DFT results

* C9H11N3O2S (P-1): r2SCAN+rVV10 electron density-of-states effective mass 2.2 m₀, effective density of states in the conduction band at room temperature 8e+19 cm⁻³, ΔE to next CB 0.34 eV, hole effective mass 6.2 m₀, hole DOS mass m_dh 7.0 m₀, effective DOS N_v (T = 300 K) 4.6e+20 cm⁻³
* KPb(CO3)2 (C2/c): HSE06 calculated E_g^SOC 0.00 eV